Computed values

DFT (PBEsol) predicts that tetragonal As1 Ga1 Pt5 (space group #123) has a c33 of 282.1 GPa, a c44 of 80.76 GPa, a Voigt-Reuss-Hill Poisson ratio ν_VRH of 0.360, a v_L (polycrystal) of 4.326 km s⁻¹, an aggregate shear-wave velocity V_S of 2.025 km s⁻¹ and a Debye temperature (elastic) of 272.0 K.
HSE06 hybrid DFT predicts that tetragonal Ge1 Mg2 Te4 (space group #121) (in the Mg2SiTe4 lattice) has a c33 of 27.64 GPa, a c44 of 16.34 GPa, a Voigt-Reuss-Hill Poisson ratio ν_VRH of 0.326, a v_L (polycrystal) of 2.932 km s⁻¹, an aggregate shear-wave velocity V_S of 1.491 km s⁻¹ and a Debye temperature (elastic) of 152.7 K.
r2SCAN meta-GGA gives rhombohedral Ca1 Cd1 H1 P1 (space group #166) a c33 of 82.99 GPa, a c44 of 40.14 GPa, a Voigt-Reuss-Hill Poisson ratio ν_VRH of 0.218, a v_L (polycrystal) of 5.143 km s⁻¹, an aggregate shear-wave velocity V_S of 3.088 km s⁻¹ and a Debye temperature (elastic) of 381.6 K.
DFT (PBEsol) gives La2Rh3Zn (space group R-3m) a c33 of 224.4 GPa, a c44 of 24.96 GPa, a Voigt-Reuss-Hill Poisson ratio ν_VRH of 0.361, a v_L (polycrystal) of 4.263 km s⁻¹, an aggregate shear-wave velocity V_S of 1.988 km s⁻¹ and a Debye temperature (elastic) of 252.9 K.
r2SCAN+D3(BJ) gives GeP (space group R-3m) (on the lattice of SiP) a c33 of 55.77 GPa, a c44 of 22.00 GPa and a Voigt-Reuss-Hill Poisson ratio ν_VRH of 0.213.
r2SCAN meta-GGA predicts that hexagonal ordered Ge1.5Si1.5N4 (space group #174) has a c33 of 499.1 GPa, a c44 of 89.80 GPa, a Voigt-Reuss-Hill Poisson ratio ν_VRH of 0.292, an empirically estimated Vickers hardness of 16.18 GPa, a v_L (polycrystal) of 9.169 km s⁻¹ and an aggregate shear-wave velocity V_S of 4.970 km s⁻¹.
r2SCAN meta-GGA gives La3Rh2NiSn3 (space group P-62m) a c33 of 156.2 GPa, a c44 of 48.21 GPa, a Voigt-Reuss-Hill Poisson ratio ν_VRH of 0.311, a v_L (polycrystal) of 4.222 km s⁻¹, an aggregate shear-wave velocity V_S of 2.212 km s⁻¹ and a Debye temperature (elastic) of 260.4 K.
r2SCAN meta-GGA gives Cs3TeO4F (space group I4/mcm) a c33 of 40.82 GPa, a c44 of 16.69 GPa, a Voigt-Reuss-Hill Poisson ratio ν_VRH of 0.274, a v_L (polycrystal) of 2.947 km s⁻¹, an aggregate shear-wave velocity V_S of 1.645 km s⁻¹ and a Debye temperature (elastic) of 189.6 K.